Calculated properties

Compound	Case	Functional	Remark	Result
reaction of HF with SiF-O in water that breaks its Si-O bond at a corner of the prism Si6O9, on the edge between the two triangles, with H at the other corners (cluster model of SiO2)	3 extra explicit H2O, [etchant] = 1 M, associative pathway	PBE0-D3(BJ)/SMD//B3LYP-D4	this method missed its lab check; the change with temperature is unreliable	per-bond log10 TST rate (rate in s⁻¹) for 1 M etchant at T = 80 °C 3.0
HF2⁻ attack, with NH4⁺, on the Si-Si bond of SiF2-Si in water, at an edge site of a ten-atom Si cluster capped with H that models a Si(100) surface	extra explicit H2O: 3, etchant: 1 mol/L, preassociated, mechanism: associative	PBE0-D3(BJ)/SMD//B3LYP-D4	this method missed its lab check; the change with temperature is unreliable	log10 of the Eyring rate constant per bond (s⁻¹) at 80 °C and 1 M preassociated etchant 2.5
cleavage of the Si–O bond of Si(CH3)(OH)2–OSi(OH)3, a molecular model of a low-κ organosilicate dielectric, by a pair of HF molecules in water	extra explicit H2O: 3, etchant: 1 mol/L, preassociated, mechanism: associative	r2SCAN-D4/SMD//B3LYP-D4	this method missed its lab check; the change with temperature is unreliable	log10 of the Eyring rate constant per bond (s⁻¹) at 80 °C and 1 M preassociated etchant 1.9
aqueous cleavage of the Si-Si bond of SiH-Si at a corner of a ten-atom cage cut from silicon and capped with H, as on a (111) face (a cluster model of silicon) by water (helped by NH3)	with 3 extra water molecules treated explicitly, 1 mol L⁻¹ etchant, direct pathway involving no adduct	PBE0-D3(BJ)/SMD//B3LYP-D4	this method missed its lab check; the change with temperature is unreliable	per-bond log10 TST rate (rate in s⁻¹) for 1 M etchant at T = 80 °C -1.0
oxidative attack of H2SO5 on the Si–Ge bond of the Si(GeH3)2(OH)–GeH3 cluster model of SiGe in water	stepwise oxidation mechanism, with 3 additional explicit waters, etchant as a preformed complex at 1 M	r2SCAN-D4/SMD//B3LYP-D4	this method missed its lab check; the change with temperature is unreliable; ωB97M-V's barriers for Ge and SiGe are far above those from measured etch rates	log10 of the Eyring rate constant per bond (s⁻¹) at 80 °C and 1 M preassociated etchant -0.1; log10 of the Eyring rate constant per bond (s⁻¹) at 130 °C and 1 M preassociated etchant 0.4
the aqueous cleavage of the Ge-Si bond of GeH2F-SiH3 (a cluster model of SiGe) by water	3 further explicit waters, in pure water, direct path with no adduct	LC-ωPBE-D3(BJ)/SMD//B3LYP-D4	this method missed its lab check; the change with temperature is unreliable; ωB97M-V's barriers for Ge and SiGe are far above those from measured etch rates	decadic logarithm of the Eyring–Polanyi rate per bond in s⁻¹ at 80 °C in neat water -13.7; decadic logarithm of the Eyring–Polanyi rate per bond in s⁻¹ at 160 °C in neat water -10.2
Sc-N bond breaking by H2O in the water-solvated Sc(OH)F(H2O)-NHSc(OH)2(H2O) cluster model of ScN	3 extra explicit H2O, pure water, hydrolysis reaction	PBE0-D3(BJ)/SMD//B3LYP-D4	this method missed its lab check; the change with temperature is unreliable; the metal has fewer neighbors than in many solids, so may react far more easily than its film; the metal may hold too few waters; ωB97M-V's barriers on metals are below measured ones; forms with a further bridge, which can be much lower, were left out	decadic logarithm of the Eyring–Polanyi rate per bond in s⁻¹ at 80 °C in neat water 5.3; decadic logarithm of the Eyring–Polanyi rate per bond in s⁻¹ at 160 °C in neat water 6.0
oxidative attack of H2O2 on the In–P bond of the In(OH)2(H2O)–PH2 cluster model of InP in water	2 extra explicit H2O, [etchant] = 1 M, multistep oxidation pathway	r2SCAN-D4/SMD//B3LYP-D4	this method missed its lab check; the change with temperature is unreliable; B3LYP-D4 and ωB97M-V disagree, so the saddle may be misplaced; the metal has fewer neighbors than in many solids, so may react far more easily than its film; the metal may hold too few waters; ωB97M-V's barriers on metals are below measured ones	per-bond log10 TST rate (rate in s⁻¹) for 1 M etchant at T = 80 °C 2.5